Q: What does PBEsol give for Hf4GaSe8 (F-43m)?
A: The DOS near E_F (about ±0.4 eV) is 0.423 states/eV per atom, the Hill-averaged shear modulus G_H is 25.92 GPa, the Hill Young's modulus E_H is 67.76 GPa, the c11 is 91.90 GPa, the c12 is 41.81 GPa and the c44 is 26.53 GPa.

Q: What does HSE06+D3 give for Sr2TeCl2 (R-3m) (constrained to the Sr2TeBr2 lattice)?
A: The computed VBM–CBM gap is 3.8 eV.

Q: What does PBEsol give for MnRu3Co (I4mm) (constrained to the MnFe3Co lattice)?
A: The magnetic moment is 0.7 μ_B/atom.

Q: What does HSE06+D3(BJ) give for ZrNbMo2S8 (P-6m2)?
A: The computed VBM–CBM gap is 0.0 eV.

Q: What does PET-OMat-S (machine-learned potential) give for Hf8NiCo3 (P4/mmm) ((001)-plane biaxial strain: +1.5%)?
A: The mean atomic volume is 18 Å^3/atom.

Task: estimate the PBEsol result for AgYPo2 (R-3m).
Answer: mean atomic volume 30 Å^3/atom

Q: What does PBEsol give for InGaN2 (P-3m1)?
A: The median optical excitation energy is 5.320 eV.

Task: estimate the r2SCAN result for Na2TlNbO4 (I-42m) ((110)-plane biaxial strain: -1%).
Answer: computed VBM–CBM gap 3.9 eV

Q: What does r2SCAN give for Ca2PtAu (Amm2) (+1.2% uniaxial deformation along [100])?
A: The d_max from Ca to its first coordination shell is 3.074 Å and the ⟨ε_⊥⟩ is -0.470 %.

Task: estimate the HSE06 result for Mn3Fe2Ni2 (Imm2) (at 10 GPa).
Answer: computed VBM–CBM gap 0.0 eV

Task: estimate the HSE06 result for YSc4InN6 (P2/m).
Answer: computed direct band gap 1.558 eV

Task: estimate the EAM (force field) result for W3MoCu2Al10 (P4/mmm) ((001)-plane biaxial strain: +1%).
Answer: mean atomic volume 16 Å^3/atom

Task: estimate the HSE06+D3 result for CS2 (Cmce) ((001)-plane biaxial strain: -1.6%).
Answer: optical absorption threshold at 10 per micron 4.339 eV, reflectivity R(λ = 589 nm) 11.38 %, refractive index at 589 nm 2.018, k at 589 nm 0.000, refractive index at 193 nm 0.058 and k at 193 nm 0.578

Q: What does r2SCAN give for SrPbCuO2F2 (Cmcm)?
A: The computed VBM–CBM gap is 0.0 eV.

Task: estimate the PBEsol+DMFT result for FePdSe4 (R-3).
Answer: largest screened d-shell local moment in the paramagnetic phase 0.684 μB, maximum instantaneous local moment of a d shell 1.802 μB and QP mass enhancement 1.483

Task: estimate the LAK result for WCrSe6 (P4/nmm).
Answer: DOS near E_F (about ±0.4 eV) 0.685 states/eV per atom, spin polarisation near the Fermi level 59.77 % and maximum local spin moment 2.352 μB

Task: estimate the SevenNet-0+D3(BJ) (machine-learned potential) result for KCdCO3H (P-6m2).
Answer: formation energy -1.2 eV atom⁻¹

Task: estimate the MACE-MPA-0 (machine-learned potential) result for MnFeF6 (R-3) (remark: not the ground state).
Answer: mean atomic volume 15 Å^3/atom

Task: estimate the PBEsol result for ThCr2Si2-type SmCo2P2.
Answer: DOS near E_F (about ±0.2 eV) 2.070 states/eV per atom, spin polarisation near the Fermi level 79.11 % and maximum local spin moment 5.304 μB

Task: estimate the PET-MAD-S 1.6+D3(BJ) (machine-learned potential) result for C6Br6 (P2_1/c).
Answer: Hill-averaged shear modulus G_H 6.08 GPa, Hill Young's modulus E_H 15.78 GPa and isotropic Poisson ratio (VRH) 0.299

Task: estimate the BEEF-vdW result for NbW2S2Se4 (P3m1).
Answer: mean atomic volume 22 Å^3/atom

Task: estimate the GW (G0W0@r2SCAN) result for Ba2Hf2ZrO8 (C2/m).
Answer: computed VBM–CBM gap 6.0 eV

Q: What does r2SCAN give for RuIrO4 (Pmn21) (+1.2% biaxial strain in the (001) plane)?
A: The d_max from O to its first coordination shell is 2.008 Å and the perpendicular strain ε_⊥ along the (001) normal is -1.752 %.

Task: estimate the PBEsol result for EuMg2Au2 (I4/mmm).
Answer: DOS near E_F (about ±0.2 eV) 1.133 states/eV per atom, spin polarisation near the Fermi level 55.89 % and maximum local spin moment 6.548 μB

Task: estimate the r2SCAN result for In3Y4Fe2 (P2/m).
Answer: formation energy -0.4 eV atom⁻¹

Q: What does HISS give for VRu3 (Pm-3m)?
A: The bulk modulus B is 341 GPa.

Task: estimate the MN15-L result for Ga4N3P (R3m).
Answer: DOS near E_F (about ±0.2 eV) 0.047 states/eV per atom

Q: What does PBEsol+D3(BJ) give for LaOH (F-43m)?
A: The conduction-band effective mass is 0.87 m0.

Task: estimate the EAM (force field) result for Co10CuNi (Cm).
Answer: mean atomic volume 11 Å^3/atom

Task: estimate the PBEsol result for ZrTiGe2O8 (I-4) ((001) biaxial strain, ε_∥ = +2.4%, ε_⊥ = 0) (remark: doubtful).
Answer: conduction-band effective mass 6.71 m0

Q: What does SCAN give for Au4In3Sn2Sb (P3m1) (remark: doubtful: it includes the strain energy of another functional's geometry)?
A: The formation energy is -0.3 eV atom⁻¹.

Q: What does HSE06 give for PrAgAl3 (I4mm) (-0.75% biaxial strain in the (100) plane)?
A: The computed VBM–CBM gap is 0.0 eV.